When NaOsSiO6 (#149) is calculated with r²SCAN, the volume per atom is 11.8 Å³/atom.
We ran GGA-PBE on Hf4CuSi4 (C2/m) and found that its computed bandgap is 0.00 eV.
We ran r²SCAN on Sc2CrBe3 (#166) and found that its ΔH_f is -0.01 eV atom⁻¹.
We ran r²SCAN on calcium hydride fluoride (#129) and found that its ΔH_f is -2.44 eV atom⁻¹.
We ran r²SCAN on Sr2ZnAs2 (#72) and found that its volume per atom is 26.9 Å³/atom.
When CuMn2Se4 (#227) is calculated with r²SCAN, the largest atom-resolved magnetic moment is 3.74 μ_B, the magnetization is 0.57 T, the absolute value of the spin polarization at E_F is 97 % and the energy change from FM to the most stable non-FM ordering is 60 meV per magnetic atom.
We ran r²SCAN on Ba5PdAlPb (Fmmm) and found that its net spin moment is 0.00 μ_B/atom.
When HfTe2Se3 (#63) is calculated with r²SCAN, the net spin moment is 0.00 μ_B/atom.
When LiMn3O3F (#38) is calculated with r2SCAN+U, the ΔH_f is -2.17 eV atom⁻¹.
When PbCoCl4 (#122) is calculated with r2SCAN+U+rVV10, the net spin moment is 0.00 μ_B/atom.
When silver diphosphide (#14) is calculated with HSE, the computed bandgap is 1.20 eV.
We ran GGA-PBE on Hf2Ir2Sn (P3m1) and found that its density is 14.28 g/cm^3, its energy relative to competing phases is -17 meV/atom and its crystal binding energy relative to isolated atoms is 6.94 eV atom⁻¹.